Simulation summary

Zr2VC3 [I4/mmm], on the lattice of Zr2TiC3 by DFT (r2SCAN) -> calculated band gap 0.00 eV
Be2Sn2P3Sb [C2] by LAK -> calculated band gap 0.85 eV
IrPd3In4 [P4/mmm] by hybrid DFT (HSE06) -> calculated band gap 0.00 eV
Rb2CaThSe4 [P2/m] by DFT-PBEsol -> calculated band gap 1.94 eV
β-Ga2O3 [C2/m], +3% biaxial strain in the (010) plane by hybrid DFT (HSE06) -> calculated band gap 3.68 eV; vs lab value: unstrained Ga2O3 (C2/m): band gap 4.8 eV
tetragonal Li-Sr-Bi compound LiSrBi [No. 129] by SCAN -> calculated band gap 0.82 eV
trigonal SrNiSeO6 [No. 149], under 6 GPa pressure by PBEsol+DMFT -> calculated band gap 1.91 eV
Ti6PdIn [Pm-3] by mBEEF -> calculated band gap 0.00 eV
ZnO (zinc oxide), biaxial ε_∥ = +1.6%, (11-20) plane by DD-r2SCANH -> calculated band gap 2.60 eV; vs lab value: unstrained ZnO (P63mc): band gap 3.3 eV (298 K)
Cs3NaMoWO8 [P3m1], +0.5% biaxial strain in the (0001) plane by DFT-PBEsol -> calculated band gap 4.65 eV
NaCuC2 [P4/mmm], -1% uniaxial strain along [100] by GW (G0W0@r2SCAN) -> calculated band gap 2.00 eV
cubic Zn2Si (zinc silicide) [No. 225], biaxial ε_∥ = -1%, (001) plane by hybrid DFT (HSE06) -> calculated band gap 0.00 eV
CaPtZnAl2 [I4mm] by hybrid DFT (HSE06) -> calculated band gap 0.00 eV
tetragonal ordered In0.5Al0.5P0.75As0.25 [No. 115], +1.5% [110] uniaxial strain by DFT (r2SCAN) -> calculated band gap 1.50 eV
rhombohedral Ga2NAs [No. 160], under 3 GPa pressure by hybrid DFT (HSE06) -> calculated band gap 0.00 eV
orthorhombic ordered Sc0.25Ga0.25Al0.5N [No. 65], +2% biaxial (100) strain at constant perpendicular cell length by DFT-PBEsol -> calculated band gap 2.10 eV
orthorhombic LaInSe3 (lanthanum indium selenide) [No. 62] by DFT (r2SCAN) -> calculated band gap 1.28 eV
orthorhombic Ca-Cu compound Ca2Cu3 [No. 71] by HSE12s -> calculated band gap 0.00 eV
tetragonal K2AsF5 [No. 107] by GW (G0W0@LDA) -> calculated band gap 8.34 eV
TlCdRhCl6 [P312], +0.5% biaxial strain in the (10-10) plane by HISS+SOC -> calculated band gap 3.90 eV
monoclinic Zn2Sb2O7 [No. 15] by hybrid DFT (HSE06) -> calculated band gap 3.41 eV
orthorhombic LaTaTe4 (lanthanum tantalum telluride) [No. 36] by DFT-PBEsol (remark: doubtful: it relaxed to a cell whose proportions differ from the given one's by over 8%) -> calculated band gap 0.00 eV
rhombohedral InBPSb [No. 160] by hybrid DFT (HSE06) -> calculated band gap 0.00 eV
rhombohedral BaIn2PbO6 (barium indium lead oxide) [No. 148] by hybrid DFT (HSE06) -> calculated band gap 3.31 eV
monoclinic AgBiO3 (silver bismuth oxide) [No. 12] by r2SCAN+D4 -> calculated band gap 0.00 eV; vs lab value: AgBiO3 (R-3): optical gap 0.87 eV (diffuse reflectance)
Mo by HISS -> calculated band gap 0.00 eV; vs lab value: band gap 0 eV (a metal, no gap)
rhombohedral LuAgSSe [No. 166], +3% biaxial (11-20) strain at constant perpendicular cell length by optB88-vdW -> calculated band gap 1.19 eV
monoclinic AsNO [No. 9] by GW (G0W0@r2SCAN) -> calculated band gap 4.82 eV
tetragonal Ga2PN [No. 123], biaxial ε_∥ = +1.2%, (001) plane by hybrid DFT (HSE06) -> calculated band gap 0.00 eV
rhombohedral BeZn3Se4 (beryllium zinc selenide) [No. 160] by hybrid DFT (HSE06) -> calculated band gap 2.76 eV
orthorhombic InAl2P3 (indium aluminum phosphide) [No. 44], biaxial ε_∥ = +1.2%, (001) plane by WC -> calculated band gap 1.40 eV
tetragonal Ca-Zr-Ir compound CaZr2Ir2 [No. 139] by mBEEF -> calculated band gap 0.00 eV